| Crystal | Symmetry | System | Method | Remark | Result |
|---|---|---|---|---|---|
| diamond cubic Si | Fd$\bar{3}$m | interstitial Pt (Pt$_{\mathrm{i}}$), net spin 1 μB at charge +1 and 0 μB at charge 0 | HISS | such values missed their lab check | effective harmonic phonon energy of the q = +1 potential energy curve in the +1/0 configuration coordinate diagram 18 meV; Franck–Condon relaxation energy in charge state 0 after a vertical transition from charge state +1 0.17 eV; electron–phonon coupling strength (Huang–Rhys factor) in charge state 0, from the geometry of charge state +1 9.5; effective harmonic phonon energy of the q = 0 potential energy curve in the +1/0 configuration coordinate diagram 18 meV; PL FWHM (0 K, electron capture, initial charge +1) 0.13 eV |
| c-In$_{2}$O$_{3}$ | - | Br at the O position (Br$_{\mathrm{O}}$), net spin 1 μB at charge +2 and 0 μB at charge +1 | HSE06 | such values missed their lab check | effective harmonic phonon energy of the q = +2 potential energy curve in the +2/+1 configuration coordinate diagram 18 meV; Franck–Condon relaxation energy in charge state +1 after a vertical transition from charge state +2 1.29 eV; electron–phonon coupling strength (Huang–Rhys factor) in charge state +1, from the geometry of charge state +2 52; effective harmonic phonon energy of the q = +1 potential energy curve in the +2/+1 configuration coordinate diagram 22 meV; PL FWHM (0 K, electron capture, initial charge +2) 0.46 eV |
| GaInO$_{4}$Zn | P2/m | Al at the Ga position paired with the O self-interstitial (Al$_{\mathrm{Ga}}$–O$_{\mathrm{i}}$), with its cations ordered, net spin 0 μB at charge +2 and 1 μB at charge +1 | DD-r2SCAN | one vibration describes it poorly; such values missed their lab check | effective harmonic phonon energy of the q = +2 potential energy curve in the +2/+1 configuration coordinate diagram 44 meV; effective harmonic phonon energy of the q = +1 potential energy curve in the +2/+1 configuration coordinate diagram 32 meV |
| rutile O$_{2}$Ti | - | Cu at the Ti position (Cu$_{\mathrm{Ti}}$), net spin 5 μB at charge +2 and 4 μB at charge +1, in a metastable form at charge +1 | HISS | the same atoms are lower as another defect; depends on the cell's size; such values missed their lab check | effective harmonic phonon energy of the q = +2 potential energy curve in the +2/+1 configuration coordinate diagram 34 meV; Franck–Condon relaxation energy in charge state +1 after a vertical transition from charge state +2 1.25 eV; electron–phonon coupling strength (Huang–Rhys factor) in charge state +1, from the geometry of charge state +2 30; effective harmonic phonon energy of the q = +1 potential energy curve in the +2/+1 configuration coordinate diagram 36 meV; PL FWHM (0 K, electron capture, initial charge +2) 0.51 eV |